At the r²SCAN+rVV10 level, the (001) surface plane of In3AsTe3 (Cm, #8) (remark: may be polar) shows a surface energy of 0.50 J/m².